1. Mo3Te4 (R-3): G0W0 from r2SCAN narrowing of the bands at the Fermi level by G0W0 from r2SCAN 1 %, occupied bandwidth by G0W0 from r2SCAN 5.22 eV, quasiparticle weight Z at the Fermi level by G0W0 from r2SCAN 0.674
2. CdSnSbP (I212121): r2SCAN+rVV10 shear modulus 24 GPa, Young's modulus 62 GPa